Computed values

According to optB86b-vdW, Nb2As3P(010) in Cm (8.3 Å thick) (remark: doubtful: it includes the strain energy of another functional's geometry) has a surface formation energy of 1.90 J/m2.
According to PBEsol, Mg2SSe(110) in P4/mmm (5.3 Å thick) has a surface formation energy of 0.37 J/m2.
At the MACE-MPA-0 (machine-learned potential) level, rock salt CsCl(001) in Fm-3m (10.3 Å thick) shows a surface formation energy of 0.13 J/m2.
Experimentally, SiO2 (amorphous) has a mean surface energy of 0.259 J/m² (296 K, heat of solution). According to PBEsol, β-cristobalite SiO2(110) in I-42d (10.6 Å thick) has a surface formation energy of 2.03 J/m2.
According to PBE, AlGaN2(11-20) in P3m1 (9.4 Å thick) (remark: doubtful: it includes the strain energy of another functional's geometry) has a surface formation energy of 2.01 J/m2.
According to r2SCAN, the (11-20) surface of W2MoTaN4 in P3m1 (7.2 Å film) (remark: doubtful: it includes the strain energy of another functional's geometry) has a surface formation energy of 2.81 J/m2.
According to r2SCAN, CsCNS(100) in Pnma (15.9 Å thick) has a surface formation energy of 0.13 J/m2.
According to PBE, Al2PAs(11-20) in P3m1 (7.9 Å thick) has a surface formation energy of 0.69 J/m2.
According to SCAN, Al2AsSb(11-20) in R3m (6.3 Å thick) (remark: doubtful: it includes the strain energy of another functional's geometry) has a surface formation energy of 0.75 J/m2.
At the PBE level, Al2CuAg2(010) in Immm (7.8 Å thick) shows a surface formation energy of 1.06 J/m2.
According to PET-OMat-S (machine-learned potential), InCuNi(11-20) in P3m1 (8.4 Å thick) has a surface formation energy of 1.00 J/m2.
According to PBE, AlGaP2(11-20) in P3m1 (11.7 Å thick) has a surface formation energy of 0.73 J/m2.
According to PBE, TaBiTe4(100) in Pmn2_1 (7.7 Å thick) (remark: doubtful: it includes the strain energy of another functional's geometry) has a surface formation energy of 0.13 J/m2.
According to optB88-vdW, B2 RhFe(110) (8.5 Å thick) (remark: doubtful: it includes the strain energy of another functional's geometry) has a surface formation energy of 2.21 J/m2.
At the PET-OMAD-S (machine-learned potential) level, the (110) surface of YPtSb in F-43m (6.9 Å film) shows a surface formation energy of 1.29 J/m2.
At the LDA level, Cu4Ni(100) in C2/m (10.7 Å thick) shows a surface formation energy of 2.22 J/m2.
At the PBEsol level, Pb2SSe(11-20) in R-3m (4.3 Å thick) (remark: doubtful: it includes the strain energy of another functional's geometry) shows a surface formation energy of 0.26 J/m2.
At the PBE level, MoHfC(11-20) in P3m1 (7.8 Å thick) shows a surface formation energy of 2.67 J/m2.
Experiment gives Co (Fm-3m) a mean surface energy of 2.282 J/m² (high temperature, near melting point). At the PBEsol level, the (111) surface of Co in Fm-3m (4.0 Å film) shows a surface formation energy of 2.41 J/m2.
According to PBEsol, Bi3Ba2(010) in Immm (11.7 Å thick) has a surface formation energy of 0.49 J/m2.
According to SCAN, SnPbSe2(100) in P4/nmm (4.3 Å thick) (remark: doubtful: it includes the strain energy of another functional's geometry) has a surface formation energy of 0.20 J/m2.
According to PBE+D3, the (100) surface of monoclinic GaAlO3 in C2/m (5.8 Å film) (remark: doubtful: it includes the strain energy of another functional's geometry) has a surface formation energy of 0.89 J/m2.
According to PBE, CuSr2O3(001) in Immm (18.8 Å thick) (remark: doubtful: it includes the strain energy of another functional's geometry) has a surface formation energy of 0.54 J/m2.
At the PBEsol level, NiCoNbSi2(100) in I-4m2 (3.6 Å thick) shows a surface formation energy of 2.62 J/m2.